First-principles data

- MgCrB4 (Pbam), (021) surface: DFT (PBEsol) specific surface energy 2.91 J/m2